Task: estimate the PBE result for Cs5AuTe2 [C2/c].
Answer: crystallographic density D_x 3.57 g/cm^3, energy relative to the most stable decomposition products 55 meV atom⁻¹ and atomisation energy per atom 2.24 eV atom⁻¹

Q: What does r²SCAN give for Li4Ti3O8 [C2]?
A: The crystallographic density D_x is 3.52 g/cm^3 and the energy relative to the most stable decomposition products is 41 meV atom⁻¹.